Computed values

tetrafluorosilane (C2/c) by rVV10 => mean electron effective mass 0.63 m_e
LuSeCl (Pmmn) by LMBJ => mean electron effective mass 1.68 m_e
CdPb4S4Se (R3m), on the lattice of MgPb4S4Se by DFT-r2SCAN => mean electron effective mass 0.27 m_e
NaSc2AsO6 (R3) by DFT-PBEsol => mean electron effective mass 0.83 m_e
C6H6AlIO2 (P-1), at 1 GPa by rVV10 (remark: doubtful) => mean electron effective mass 2.71 m_e
Na2Mg2AsP (P-4m2) by DFT-HSE06 => mean electron effective mass 0.14 m_e
AuBGeS4 (I-4) by DFT-r2SCAN => mean electron effective mass 0.28 m_e
C5FeSe5 (C2/c), +2% biaxial strain in the (100) plane, other dimensions held by DFT-HSE06 => mean electron effective mass 2.58 m_e
cadmium titanium nitride (CdTiN2) (I-42d), on the lattice of ZnTiN2 by DFT (LDA) => mean electron effective mass 0.47 m_e
cesium potassium palladium silicide (CsKPdSi2) (P3m1), on the lattice of CsRbPdSi2 by DFT-PBEsol => mean electron effective mass 0.33 m_e
C8H6O4S2W (P-1) by SOGGA => mean electron effective mass 3.23 m_e
NaLiMgZrSe4 (P2/m), -1% uniaxial strain along [100] by DFT-HSE06 => mean electron effective mass 0.48 m_e
magnesium cadmium mercury telluride (Mg2Cd2HgTe5) (Cm), +2% biaxial strain in the (001) plane by DFT-r2SCAN => mean electron effective mass 0.13 m_e
BaNa2GeSSe3 (P1) by DFT-PBEsol (remark: doubtful: it relaxed to a cell whose proportions differ from the given one's by over 8%) => mean electron effective mass 0.46 m_e
RbSrCl3 (R-3) by DFT-r2SCAN => mean electron effective mass 0.46 m_e
CdGa4As4Se (Cm) by DFT-PBEsol (remark: doubtful: it relaxed to a cell whose proportions differ from the given one's by over 8%) => mean electron effective mass 0.02 m_e